Simulation summary

[r2SCAN-L] MgPb3S5Sn (space group R3m, no. 160): E_form = -0.8 eV per atom
[HSE06] Al2Bi3Ga (space group Imm2, no. 44), at the lattice parameters of GaAl2Sb3: theoretical Eg^dir = 0.379 eV
[r²SCAN] Co5Cu6Pt (space group P-62m, no. 189): near-Fermi-level density of states (DOS, window half-width ≈ 0.4 eV) = 0.632 states/eV per atom, spin polarization near the Fermi level = -53.42 %, modulus of rigidity (Hill average) = 66.98 GPa, VRH Young's modulus = 178.8 GPa, highest Gamma-point phonon wavenumber of the calculated cell = 261.4 1/cm, largest atomic spin magnetic moment = 1.994 μB
[PBEsol] CaYIr4 (space group F-43m), +2% biaxial strain in the (001) plane: density = 13.95 g/cm³, average distance from each atom to its closest neighbor = 2.782 angstrom, smallest first-neighbour distance of calcium = 3.058 angstrom, longest Ca bond length in the first coordination shell = 3.263 angstrom, perpendicular strain ε⊥ along the (001) normal = -2.145 %
[DD-r2SCANH] N2W (space group Fd-3m, no. 227), (001) plane strained biaxially by +2.4%: theoretical Eg^dir = 1.156 eV
[SevenNet-0 (machine-learned potential)] Zn2SiO4 (space group Cmmm): modulus of rigidity (Hill average) = 47.85 GPa, VRH Young's modulus = 130.6 GPa, ν (Hill average) = 0.365, speed of sound (longitudinal, polycrystalline) = 6.512 km s⁻¹, polycrystalline shear wave velocity = 3.006 km s⁻¹, ΘD (elastic) = 468.2 K [observed: Zn2SiO4 (willemite, R-3): Debye temperature 815 K (298 K, calorimetric, effective value from heat capacity at room temperature)]
[LDA+SOC] AlMn2Si (space group P4/mmm, no. 123): theoretical electronic band gap = 0.0 eV
[LDA] CuGaV2 (space group Pmmm, no. 47): near-Fermi-level density of states (DOS, window half-width ≈ 0.2 eV) = 0.873 states/eV per atom, average Fermi velocity = 2.907 10⁵ m/s
[PBEsol] SrSbAsO6 (space group P312): lowest ω_opt(Γ) (< 0 if imaginary) = 125.1 1/cm, ε∞ (isotropic average) = 3.555, mean phonon thermal conductivity κph at a temperature of 300 K = 8.228 W m⁻¹ K⁻¹, κph(300 K) perpendicular to the c axis = 10.03 W m⁻¹ K⁻¹, c-axis κ_lat at 300 K = 4.623 W m⁻¹ K⁻¹, mean phonon thermal conductivity κph at 300 K, excluding phonon-isotope scattering = 8.263 W m⁻¹ K⁻¹
[PET-MAD-S 1.6 (machine-learned potential)] AlAu2 (space group Cmc21, no. 36): lowest ω_opt(Γ) (< 0 if imaginary) = 37.86 1/cm
[MACE-MPA-0 (machine-learned potential)] Ba2ScBiO6 (space group Fm-3m) (remark: without LO-TO splitting): highest Γ-point phonon frequency = 688 1/cm
[r²SCAN] AgMgZnGaS4 (space group I-4) (remark: doubtful: two programs disagree under PBEsol): refractive index difference ne − no = -0.031